DFT results

Compound & Case & Theory & Remark & Result \\
\hline
interstitial H$_2$ in low-density a-InGaZnO$_4$ (5.24 g/cm³) & Fermi level at the CBM, referenced to gas-phase H$_2$ & DFT-HSE06 & a learned potential made the glass; not checked against measurements & standard deviation of the formation energy across sites next to voids where H$_2$ remains intact (q = 0) 0.04 eV \\
molecular H$_2$ at an interstitial site in a-In-Zn-O (In:Zn atomic ratio 1:5) & Fermi level at the CBM, referenced to gas-phase H$_2$ & HISS & a learned potential made the glass; not checked against measurements & standard deviation of the formation energy across sites next to voids where H$_2$ remains intact (q = 0) 0.06 eV \\
molecular O$_2$ at an interstitial site in a-In-Ga-O (In:Ga atomic ratio 2:1) & Fermi level at the CBM, referenced to gas-phase O$_2$ & DD-PBE0 & a learned potential made the glass; not checked against measurements, and a related check on crystals missed; without dispersion & standard deviation among sites neighboring voids of the formation energy of the defect with charge 0 0.62 eV; standard deviation among sites neighboring voids of the formation energy of the defect with charge -1 0.46 eV; standard deviation among sites neighboring voids of the formation energy of the defect with charge -2 0.65 eV \\
molecular N$_2$ at an interstitial site in a-In-Ga-O (In:Ga atomic ratio 1:5) & Fermi level at the CBM, referenced to gas-phase N$_2$ & HSE06 (relaxed in HSE06) & a learned potential made the glass; not checked against measurements; without dispersion & standard deviation among sites neighboring voids of the formation energy of the defect with charge 0 0.37 eV \\